r2SCAN+SOC gives the Ba2MgF6 (10-10) surface in P-3m1, #164 (5.0 Å thin film) (remark: doubtful: it includes the strain energy of another functional's geometry) an E_surf of 0.8 J m-2.
HSE06 gives the TaSn2 (010) surface in Fddd, #70 (7.3 Å thin film) a D(E) averaged from about 0.2 eV below to about 0.2 eV above EF of 0.393 states/eV per atom.
r2SCAN+D3(BJ) gives W incorporated on the Hf sublattice (site 3 of 3) in Hf3NbMo2N6 in R3, #146 (site fraction 1/12) a D(E) averaged from about 0.4 eV below to about 0.4 eV above EF of 0.242 states/eV per atom.
HSE06 gives TaNbCN in P3m1 a D(E) averaged from about 0.4 eV below to about 0.4 eV above EF of 0.300 states/eV per atom.
r²SCAN gives a (10-10) film of Rb2LiCrI6 (slab thickness of about 14 Å, surface indexed in the ordered cell) a conduction band minimum below the vacuum level of 4.0 eV.
rMS-RPBEl gives a neutral Ti vacancy in Zr2TiNbN4 in P4mm, #99 (32-atom supercell, referenced to the pure elements) (remark: doubtful: it includes the strain energy of another functional's geometry) an energy of formation of 2.2 eV.
PBEsol gives Li2RaGeTe3Se in Cm, #8 a me* of 0.32 mₑ.
PBEsol gives a neutral Na vacancy (site 2 of 2) in Na2ScAgF6 in R3 (30-atom cell, from the pure elements) an energy of formation of 4.4 eV.